Hf3Ti2NbN6 in C2/m by r2SCAN → G 174 GPa, tensile modulus 432 GPa
BeHfN2 in P3m1 by r2SCAN → heat of formation -1.46 eV atom⁻¹